Simulation summary

Within HSE06, a neutral Hf-on-Pt antisite in MgHfPt2Sb2 (Fdd2) (24-atom cell, from the pure elements) (remark: doubtful: it includes the strain energy of another functional's geometry) is found to have an E_form of 5.16 eV.